First-principles data

Calculations on Cu2BS3 in Cmc21 with r²SCAN yield a mean Bader effective charge Q<sub>B</sub> of Cu of 0.61 e, a mean Bader effective charge Q<sub>B</sub> of B of 1.56 e and a mean Bader effective charge Q<sub>B</sub> of S of -0.92 e.